Relaxed structures from a DFT study of Ti on Ga's site at the Ga core of the 90° Shockley partial in GaAs (F-43m)

They can include metastable forms and reference structures, such as a clean host or a free molecule. Learned potentials proposed many of the starting structures, and made any amorphous part.

The defect in the dipole's cell (As288Ga287Ti, charge +2, net moment 1 μB), relaxed in r2SCAN:
576
Lattice="19.6274 -19.6999 0.0151 21.968 19.6999 -0.0305 0 0 16.0337" pbc="T T T"
As 20.433 -16.822 0.013
As 15.678 -13.535 0.012
As 22.619 -13.528 0.01
Ga 17.997 -12.711 0.013
Ga 24.898 -12.669 0.007
As 10.979 -10.26 0.022
As 17.967 -10.252 0.007
As 24.876 -10.228 0.002
Ga 20.285 -9.434 0.006
As 20.323 -6.975 0.002
As 27.2 -6.98 -0.002
Ga 29.506 -6.197 0.018
Ga 8.624 -6.11 0.017
Ga 22.64 -6.15 0
As 22.763 -3.69 -0.006
As 29.565 -3.741 0.009
As 8.565 -3.636 0.008
Ga 3.831 -2.869 0.015
Ga 1.119 0.423 0.025
Ga 14.322 0.634 0.009
As 35.446 2.822 0.003
As 21.131 2.873 -0.011
Ga 16.602 3.735 -0.009
Ga 23.469 3.714 -0.011
Ga 37.756 3.708 -0.011
As 30.599 6.102 0.029
As 16.676 6.17 0
As 23.578 6.168 -0.006
Ga 32.937 6.95 -0.001
Ga 18.985 6.979 -0.006
Ga 25.912 6.981 0
As 12.132 9.407 -0.008
As 19.013 9.426 0
As 25.952 9.444 -0.003
Ga 14.428 10.203 0.026
Ga 21.315 10.259 -0.008
Ga 28.28 10.267 0.011
As 21.285 12.716 -0.01
As 28.269 12.739 -0.007
Ga 16.691 13.46 -0.01
Ga 23.59 13.542 -0.013
As 23.49 16 -0.021
Ga 18.856 16.795 -0.02
As 3.48 -0.415 0.081
Ga 30.585 3.616 0.083
As 14.406 12.641 0.068
Ga 31.877 -3.016 0.214
As 32.436 -0.627 0.724
As 34.73 -0.62 1.74
As 12.212 -3.594 1.882
As 28.791 -0.474 1.944
Ga 24.325 0.43 1.926
As 16.985 -16.818 2.012
Ga 19.285 -15.981 2.017
As 19.167 -13.531 2.014
As 26.042 -13.49 1.998
Ga 14.469 -12.751 2.017
Ga 21.469 -12.708 2.013
As 14.465 -10.268 2.011
As 21.437 -10.256 2.007
As 28.3 -10.237 1.993
Ga 30.614 -9.502 2.003
Ga 9.815 -9.407 2.03
Ga 16.799 -9.442 2.014
Ga 23.737 -9.427 2.008
As 30.607 -7.077 2.007
As 16.84 -6.973 2.015
As 23.768 -6.976 2.002
As 9.829 -6.914 2.019
Ga 19.177 -6.159 2.007
Ga 26.072 -6.168 2
Ga 12.174 -6.078 1.959
As 19.304 -3.697 2.008
As 26.166 -3.713 1.994
As 5.061 -3.649 2.026
Ga 35.111 -3.039 2.007
Ga 14.633 -2.881 1.963
Ga 21.643 -2.86 1.995
Ga 28.472 -2.931 2.01
Ga 7.4 -2.812 2.049
As 15.073 -0.433 2.02
As 21.966 -0.412 1.976
Ga 17.436 0.419 1.989
Ga 39.282 0.431 1.971
Ga 4.663 0.48 2.047
As 4.235 2.904 2.005
As 10.843 2.881 2.02
As 17.68 2.867 1.992
As 24.628 2.875 1.981
Ga 34.155 3.568 2.008
Ga 13.12 3.727 2.027
Ga 20.004 3.701 1.99
Ga 27.005 3.67 1.993
Ga 6.486 3.775 1.984
As 27.083 6.138 1.998
As 34.099 6.068 1.995
As 13.222 6.166 2.004
As 20.114 6.153 1.997
Ga 15.533 6.95 2.012
Ga 29.433 6.937 2.039
Ga 8.693 7.039 1.962
Ga 22.43 6.99 1.997
As 15.563 9.392 2.024
As 22.472 9.449 1.998
As 29.46 9.426 2.014
Ga 17.858 10.224 2.005
Ga 24.791 10.277 1.999
As 17.83 12.675 2.005
As 24.776 12.742 1.994
Ga 20.117 13.516 1.994
Ga 27.099 13.577 1.999
As 20.014 15.972 1.982
Ga 22.295 16.813 1.98
As 21.975 19.271 1.984
Ga 32.893 -6.302 2.114
As 31.707 2.77 2.136
As 32.858 -3.872 2.239
As 7.164 -0.316 2.167
Ti 9.953 0.478 2.158
Ga 31.036 0.396 2.451
As 11.727 -0.403 3.738
As 38.087 -0.432 3.913
Ga 27.645 0.406 3.897
Ga 35.7 0.413 3.878
As 20.44 -16.822 4.018
Ga 22.721 -15.979 4.036
As 15.675 -13.547 4.016
As 22.614 -13.534 4.019
Ga 17.996 -12.721 4.016
Ga 24.9 -12.707 4.018
As 10.98 -10.272 4.028
As 17.97 -10.262 4.013
As 24.861 -10.265 4.011
Ga 27.154 -9.464 4.005
Ga 13.304 -9.405 4.009
Ga 20.287 -9.441 4.011
As 20.327 -6.984 4.006
As 27.157 -7.034 4.006
As 13.324 -6.915 3.992
Ga 29.468 -6.33 4.01
Ga 22.64 -6.152 4.004
Ga 15.677 -6.122 4.013
Ga 8.672 -6.043 4.033
As 29.462 -3.917 3.998
As 36.245 -3.77 4.029
As 22.759 -3.697 3.996
As 15.767 -3.648 4.015
As 8.692 -3.531 4.043
Ga 3.807 -2.875 4.017
Ga 18.151 -2.859 4.001
Ga 25.074 -2.873 3.993
Ga 11.154 -2.819 3.966
As 3.495 -0.415 4.003
As 18.465 -0.41 4.034
As 25.344 -0.42 3.965
Ga 1.153 0.428 3.984
Ga 20.838 0.424 3.992
Ga 14.011 0.452 4.033
As 28.144 2.828 4.02
As 14.266 2.886 3.99
As 21.132 2.872 3.99
As 35.417 2.854 3.995
As 7.55 3.045 4.033
Ga 16.578 3.696 4.002
Ga 23.474 3.704 3.986
Ga 37.754 3.696 3.978
Ga 9.814 3.913 3.979
As 16.668 6.142 4.011
As 23.585 6.164 3.995
As 9.818 6.313 3.987
Ga 32.938 6.935 4.009
Ga 12.128 7.025 4.007
Ga 18.974 6.965 4.002
Ga 25.919 6.984 3.998
As 12.131 9.449 4.008
As 19.009 9.414 4.004
As 25.965 9.454 3.999
Ga 14.439 10.197 4.036
Ga 21.309 10.253 4.002
Ga 28.297 10.289 4.01
As 21.28 12.709 3.997
As 28.304 12.775 4.002
Ga 16.693 13.48 4.016
Ga 23.583 13.535 3.994
As 23.475 15.992 3.984
Ga 18.86 16.816 3.978
Ga 30.568 3.608 4.131
As 30.593 6.093 4.072
As 14.426 12.624 4.076
Ga 31.672 -3.043 4.242
Ga 8.099 0.678 4.341
As 31.156 -0.639 4.769
Ga 10.404 0.615 5.464
As 28.851 -0.621 5.757
As 34.786 -0.483 5.926
Ga 39.266 0.419 5.924
As 10.905 2.975 5.935
As 16.961 -16.828 6.016
Ga 19.269 -15.997 6.023
As 19.158 -13.543 6.023
As 26.028 -13.477 6.044
Ga 14.507 -12.711 6.021
Ga 21.461 -12.717 6.026
As 21.428 -10.264 6.019
As 14.484 -10.243 6.01
As 28.298 -10.225 6.02
Ga 30.609 -9.477 6.031
Ga 9.815 -9.413 6.033
Ga 16.814 -9.43 6.013
Ga 23.728 -9.437 6.014
As 16.854 -6.968 6.002
As 23.754 -6.989 6.011
As 30.606 -7.049 6.037
As 9.828 -6.921 6.036
Ga 19.186 -6.154 6.005
Ga 26.058 -6.195 6.011
Ga 12.174 -6.085 6.019
As 26.127 -3.751 6.007
As 5.008 -3.699 6.019
As 19.311 -3.697 5.993
As 12.231 -3.594 6.033
Ga 28.428 -3.025 5.983
Ga 21.647 -2.862 5.997
Ga 35.086 -2.946 6.016
Ga 7.315 -2.829 6.021
Ga 14.634 -2.794 6.045
As 21.962 -0.414 5.989
Ga 4.494 0.435 6.048
Ga 17.301 0.42 6.049
Ga 24.29 0.441 5.981
As 4.217 2.889 6.029
As 17.681 2.862 6.005
As 24.607 2.884 5.999
Ga 13.203 3.741 6.003
Ga 20.004 3.691 5.996
Ga 26.968 3.697 5.995
Ga 34.235 3.685 6.038
As 20.114 6.148 6.004
As 34.153 6.147 6.012
As 13.247 6.18 5.997
As 27.07 6.157 6.01
Ga 8.683 7.049 6.007
Ga 15.549 6.967 6.021
Ga 22.429 6.978 6
Ga 29.416 6.965 6.047
As 15.574 9.406 6.038
As 22.467 9.436 6.003
As 29.453 9.442 6.023
Ga 17.87 10.224 6.01
Ga 24.783 10.256 6.003
As 17.845 12.669 6.008
As 24.755 12.717 5.999
Ga 20.124 13.53 6
Ga 27.071 13.541 6.001
As 20.018 15.988 5.987
Ga 22.301 16.826 5.988
As 22.003 19.287 5.957
Ga 32.902 -6.289 6.091
As 6.787 -0.399 6.085
Ga 6.462 3.79 6.056
As 32.873 -3.856 6.17
As 14.9 -0.338 6.159
As 31.907 2.821 6.15
Ga 32.557 0.441 6.458
As 10.157 -0.401 7.703
Ga 10.815 -2.797 7.929
As 25.498 -0.417 7.923
Ga 27.895 0.419 7.89
Ga 35.943 0.388 7.88
As 20.423 -16.827 8.032
Ga 22.703 -15.987 8.041
As 15.679 -13.537 8.029
As 22.613 -13.532 8.032
Ga 17.999 -12.714 8.029
Ga 24.888 -12.662 8.034
As 10.98 -10.263 8.04
As 17.969 -10.254 8.021
As 24.872 -10.222 8.025
Ga 13.313 -9.431 8.019
Ga 20.286 -9.434 8.022
Ga 27.172 -9.412 8.021
As 13.357 -6.956 7.999
As 20.324 -6.975 8.015
As 27.198 -6.971 8.021
Ga 29.507 -6.195 8.034
Ga 8.595 -6.132 8.037
Ga 15.703 -6.15 8.009
Ga 22.64 -6.148 8.015
As 36.237 -3.794 8.003
As 8.506 -3.671 8.041
As 15.831 -3.69 7.996
As 22.762 -3.688 8.005
As 29.566 -3.739 8.027
Ga 3.815 -2.868 8.036
Ga 18.189 -2.871 8.003
Ga 25.082 -2.858 8.004
As 18.526 -0.426 7.985
As 38.245 -0.437 7.964
Ga 1.123 0.419 8.034
Ga 20.848 0.426 7.981
As 35.447 2.822 8.02
As 7.612 2.896 8.018
As 21.133 2.873 8.002
As 28.178 2.857 7.978
As 14.351 3.003 8.01
Ga 23.467 3.711 8.003
Ga 37.757 3.706 8.006
Ga 9.85 3.795 7.969
Ga 16.634 3.76 8.01
As 30.597 6.101 8.046
As 9.829 6.224 7.984
As 16.707 6.19 8.02
As 23.576 6.164 8.009
Ga 32.936 6.948 8.017
Ga 12.128 6.997 8
Ga 19.002 6.996 8.011
Ga 25.908 6.975 8.015
As 12.131 9.422 8.007
As 19.024 9.44 8.017
As 25.944 9.435 8.014
Ga 14.43 10.212 8.042
Ga 21.322 10.267 8.009
Ga 28.271 10.253 8.027
As 21.285 12.721 8.006
As 28.247 12.719 8.013
Ga 16.694 13.466 8.006
Ga 23.588 13.542 8.005
As 23.481 15.998 7.996
Ga 18.86 16.798 7.995
As 3.475 -0.414 8.086
Ga 7.882 0.424 8.1
Ga 30.583 3.616 8.099
As 14.408 12.648 8.084
Ga 31.879 -3.015 8.231
Ga 13.865 0.623 8.257
As 32.439 -0.626 8.742
Ga 11.635 0.628 9.337
As 34.735 -0.619 9.756
As 12.244 -3.575 9.876
Ga 24.331 0.432 9.936
As 10.959 2.942 9.94
As 16.981 -16.82 10.032
Ga 19.281 -15.985 10.038
As 19.166 -13.534 10.032
As 26.035 -13.497 10.017
Ga 14.469 -12.753 10.035
Ga 21.466 -12.709 10.033
As 14.466 -10.27 10.029
As 21.435 -10.255 10.026
As 28.3 -10.243 10.014
Ga 30.611 -9.498 10.02
Ga 9.816 -9.401 10.047
Ga 16.801 -9.445 10.027
Ga 23.733 -9.421 10.029
As 30.607 -7.074 10.025
As 16.845 -6.977 10.022
As 23.766 -6.971 10.021
As 9.831 -6.907 10.033
Ga 19.179 -6.158 10.02
Ga 26.07 -6.163 10.022
Ga 12.179 -6.063 9.964
As 5.029 -3.675 10.046
As 19.31 -3.697 10.015
As 26.164 -3.708 10.012
Ga 35.113 -3.038 10.024
Ga 21.647 -2.858 10.008
Ga 28.471 -2.93 10.027
Ga 14.683 -2.82 9.977
As 28.788 -0.473 9.959
As 15.215 -0.408 10.015
As 21.978 -0.409 9.975
Ga 17.502 0.417 10.014
Ga 39.291 0.43 9.99
As 4.226 2.874 10.023
As 17.712 2.871 10.009
As 24.629 2.877 9.998
Ga 34.155 3.567 10.025
Ga 20.018 3.704 10.011
Ga 27.004 3.671 10.01
Ga 6.47 3.765 9.992
Ga 13.198 3.836 9.978
As 27.083 6.14 10.015
As 34.099 6.067 10.012
As 13.266 6.249 10.019
As 20.125 6.157 10.014
Ga 8.688 7.031 9.977
Ga 15.571 6.994 10.022
Ga 22.434 6.99 10.015
As 15.582 9.426 10.041
As 22.471 9.446 10.015
As 29.461 9.427 10.031
Ga 17.873 10.245 10.022
Ga 24.787 10.269 10.017
As 17.837 12.69 10.022
As 24.763 12.73 10.012
Ga 20.123 13.525 10.012
Ga 27.08 13.562 10.02
As 20.015 15.978 10.001
Ga 22.295 16.817 10
As 21.987 19.275 10.006
Ga 32.893 -6.3 10.131
Ga 7.345 -2.803 10.085
Ga 4.644 0.43 10.091
Ga 29.433 6.939 10.056
As 7.022 -0.348 10.23
As 31.705 2.77 10.153
As 32.859 -3.87 10.256
Ga 31.034 0.396 10.467
As 11.755 -0.358 11.663
Ga 11.197 -2.756 11.934
As 38.09 -0.432 11.932
Ga 27.644 0.407 11.915
Ga 35.702 0.412 11.895
As 20.437 -16.825 12.04
Ga 22.72 -15.988 12.041
As 15.674 -13.547 12.035
As 22.613 -13.539 12.037
Ga 17.995 -12.721 12.034
Ga 24.898 -12.707 12.03
As 10.981 -10.268 12.044
As 17.969 -10.262 12.029
As 24.86 -10.265 12.029
Ga 27.156 -9.471 12.025
Ga 13.303 -9.398 12.024
Ga 20.285 -9.439 12.028
As 20.325 -6.981 12.023
As 27.157 -7.039 12.025
As 13.326 -6.906 12.002
Ga 29.467 -6.332 12.03
Ga 15.686 -6.135 12.021
Ga 22.638 -6.149 12.023
Ga 8.677 -6.016 12.042
As 29.461 -3.917 12.016
As 36.245 -3.769 12.048
As 15.792 -3.67 12.013
As 22.758 -3.693 12.014
As 8.712 -3.504 12.043
Ga 3.797 -2.879 12.04
Ga 18.173 -2.866 12.018
Ga 25.073 -2.868 12.012
As 18.562 -0.423 12.032
As 25.341 -0.416 11.983
Ga 1.148 0.424 12.026
Ga 14.054 0.417 11.971
Ga 20.9 0.426 12.014
As 28.144 2.83 12.038
As 14.283 2.878 11.957
As 21.145 2.876 12.014
As 35.416 2.853 12.013
As 7.562 2.994 12.012
Ga 16.579 3.696 12.001
Ga 23.482 3.709 12.008
Ga 37.753 3.696 11.998
Ga 9.83 3.827 11.956
As 16.678 6.144 12.022
As 23.59 6.168 12.015
As 9.835 6.25 11.97
Ga 32.938 6.937 12.025
Ga 12.127 7.03 12.016
Ga 18.98 6.967 12.016
Ga 25.923 6.988 12.017
As 19.012 9.417 12.021
As 12.126 9.452 12.027
As 25.968 9.457 12.017
Ga 21.31 10.253 12.02
Ga 28.301 10.295 12.026
As 21.278 12.708 12.016
As 28.31 12.781 12.016
Ga 16.693 13.481 12.034
Ga 23.579 13.532 12.014
As 23.468 15.987 12.006
Ga 18.86 16.816 11.998
As 3.478 -0.42 12.06
Ga 30.567 3.609 12.148
As 30.593 6.096 12.089
Ga 14.438 10.199 12.052
As 14.425 12.625 12.095
Ga 31.671 -3.044 12.259
Ga 8.086 0.609 12.292
As 31.153 -0.64 12.786
Ga 10.321 0.623 13.365
As 28.849 -0.621 13.774
As 34.783 -0.484 13.942
Ga 39.259 0.419 13.949
As 10.902 2.953 13.947
Ga 13.178 3.736 13.926
As 16.961 -16.827 14.036
Ga 19.269 -15.995 14.04
As 19.158 -13.541 14.041
As 26.038 -13.488 14.048
Ga 14.505 -12.707 14.038
Ga 21.461 -12.717 14.039
As 21.427 -10.263 14.035
As 28.307 -10.257 14.029
As 14.482 -10.239 14.025
Ga 9.818 -9.404 14.048
Ga 16.814 -9.431 14.031
Ga 23.727 -9.437 14.03
As 16.853 -6.971 14.02
As 23.753 -6.989 14.028
As 9.834 -6.908 14.043
Ga 19.186 -6.158 14.026
Ga 26.057 -6.195 14.027
Ga 12.177 -6.065 14.027
As 26.126 -3.75 14.024
As 5.02 -3.7 14.033
As 19.316 -3.7 14.018
As 12.231 -3.571 14.027
Ga 28.426 -3.025 14
Ga 14.648 -2.874 14.043
Ga 21.653 -2.861 14.02
Ga 35.084 -2.948 14.034
Ga 7.336 -2.844 14.033
As 15.052 -0.424 14.023
As 21.98 -0.414 14.027
Ga 17.432 0.423 14.024
Ga 24.303 0.443 14.011
As 4.232 2.886 14.034
As 17.678 2.87 14.018
As 24.613 2.887 14.021
Ga 20.008 3.698 14.017
Ga 26.973 3.7 14.016
Ga 6.483 3.78 14.025
As 34.152 6.147 14.028
As 13.246 6.174 14.005
As 20.115 6.151 14.022
As 27.073 6.161 14.029
Ga 8.704 7.007 13.997
Ga 15.546 6.964 14.022
Ga 22.431 6.98 14.019
As 22.468 9.437 14.022
As 29.456 9.448 14.039
Ga 17.868 10.22 14.025
Ga 24.786 10.258 14.021
As 17.843 12.665 14.026
As 24.759 12.718 14.016
Ga 20.122 13.528 14.018
Ga 27.077 13.543 14.015
As 20.016 15.986 14.007
Ga 22.299 16.824 14.009
As 21.991 19.284 13.989
Ga 30.608 -9.483 14.051
As 30.605 -7.054 14.057
Ga 32.901 -6.292 14.109
As 6.816 -0.422 14.121
Ga 4.514 0.434 14.095
Ga 34.234 3.685 14.055
Ga 29.418 6.97 14.066
As 15.572 9.402 14.053
As 32.871 -3.858 14.188
As 31.907 2.821 14.167
Ga 32.554 0.44 14.474
As 10.596 -0.227 15.789
Ga 27.899 0.419 15.91
Ga 35.936 0.388 15.897
Ga 22.716 -15.98 16.04
Ga 13.311 -9.426 16.035
Ga 27.177 -9.424 16.026
As 13.35 -6.949 16.014
Ga 15.701 -6.162 16.031
As 36.234 -3.798 16.021
As 15.829 -3.701 16.024
Ga 18.191 -2.88 16.026
Ga 25.083 -2.859 16.023
Ga 10.871 -2.703 15.951
As 18.524 -0.432 16.023
As 25.503 -0.418 15.95
As 38.234 -0.44 15.984
Ga 20.854 0.426 16.015
Ga 8.047 0.463 15.987
As 7.612 2.913 16.017
As 28.181 2.857 15.996
As 14.246 3.015 16.01
Ga 9.861 3.782 15.998
As 9.835 6.211 16.006
Ga 12.129 6.978 16.016
